First-principles data

* Ba2LaBiO6 [#12], -1.5% axial strain in the [010] direction: HSE06 hybrid DFT (remark: without LO-TO splitting) highest-frequency Γ mode without LO–TO splitting 672 1/cm
* InAl2PAs2 [Imm2], at 4 GPa: MS1 atomic volume 22.8 Å^3/atom
* Mg4Au3Ga [#123]: HSE06 hybrid DFT atomic volume 18.0 Å^3/atom
* Al4SiGe3O14 [R-3m]: r2SCAN meta-GGA average electron effective mass 0.32 m₀
* BaCaZn [#107]: DFT (PBEsol) mean ρ0 × λ over crystal directions 16.43 10⁻¹⁶ Ω m², ρλ perpendicular to the c-axis 15.35 10⁻¹⁶ Ω m², c-axis resistivity–mean free path product 19.12 10⁻¹⁶ Ω m², νH 0.223, polycrystalline longitudinal elastic wave velocity vl 3.137 km s⁻¹, transverse acoustic velocity vT in polycrystalline form 1.874 km s⁻¹
* Ga4NP2Sb [#160]: DFT-LDA atomic volume 19.3 Å^3/atom
* FePtF6 [#148]: PET-OMat-S (machine-learned potential) atomic volume 13.6 Å^3/atom
* BaNi2Cu3 [#191]: DFT (PBEsol) density of electronic states g(E) within roughly 0.2 eV on either side of the Fermi level 0.475 states/eV per atom, Hill shear modulus 43.33 GPa, Young's modulus (Voigt–Reuss–Hill average) 114.0 GPa, single-crystal elastic constant C11 135.8 GPa, single-crystal elastic constant C12 72.39 GPa, single-crystal elastic constant C13 83.37 GPa
* BaIn2TeSe3 [#5]: r2SCAN meta-GGA static εr 11.3
* Zr3Bi2 [#166]: PET-OMat-S (machine-learned potential) (remark: without LO-TO splitting) highest-frequency Γ mode without LO–TO splitting 204 1/cm
* Ca2MgNSb [P4/mmm]: WC lowest optical phonon frequency at Γ (imaginary shown as negative) 84.08 1/cm
* MoTaW4 [Cmmm]: DFT (PBEsol) E_form -0.06 eV per atom